| compound | symmetry | case | functional | remark | result |
|---|---|---|---|---|---|
| NbTaHfN₃ | No. 156 | neutral O interstitial defect, 48-site supercell | DFT-PBEsol | - | N(E) within ~0.4 eV of EF 0.276 states/eV per atom |
| In₂IrO₆ | No. 136 | - | MACE-MPA-0 (machine-learned potential) | - | compression modulus 152 GPa |
| Zn₄Ni₂Y | - | (100) slab, film thickness ~10 Å, plane indexed on the ordered lattice, Hg replacing the outermost Zn atoms | DFT-PBEsol | doubtful | N(E) within ~0.2 eV of EF 0.678 states/eV per atom |
| InPu | No. 123 | (110) slab, 6.6 Å thick film | DFT-r2SCAN | - | specific surface energy 0.8 J/m^2 |
| IrPt2Ni3Al6 | P4mm | neutral Ni vacancy (next to 8 Al, 1 Ir and 5 Ni), 48-atom cell | DFT-PBEsol | doubtful: a reported test of magnetic order or of stability may not show what is said of it | N(E) within ~0.4 eV of EF 0.366 states/eV per atom |
| Ni₁₂P₅ | No. 2 | neutral Ni-on-P antisite defect (10-fold site), 34-site supercell | DFT-PBEsol | - | N(E) within ~0.4 eV of EF 0.663 states/eV per atom |
| ordered Cs₀.₆Li₀.₄Br | No. 44 | - | DFT-HSE06 | - | calculated largest gap near EF 5.454 eV; calculated occupied-unoccupied gap 5.454 eV |
| Cd₂BeSeTe₂ | No. 44 | (010) slab, 8.5 Å thick film | DFT-HSE06 | - | avg. NN distance rNN 2.546 angstrom; z_max − z_min of the slab's atomic positions 7.198 angstrom; shortest interatomic distance d_min 2.337 angstrom |
| ReSc₆O₁₂ | No. 148 | neutral He interstitial defect, 38-site supercell | r2SCAN50 | doubtful | calculated largest gap near EF 5.082 eV |
| Mg3Sc3Pd2Au | - | (10-10) film, about 12 Å thick (on the ordered crystal's own axes), with Cd for the outermost Mg | DFT-PBEsol | - | N(E) within ~0.2 eV of EF 0.913 states/eV per atom |
| Ta3Pt4 | I4/mmm | (110) surface, 11.9 Å film | DFT-HSE06 | - | WF 4.9 eV |
| V5RhSi2 | P-4m2 | Cu substituting for Rh, 1 in 4 | DFT-r2SCAN | - | N(E) within ~0.4 eV of EF 0.698 states/eV per atom |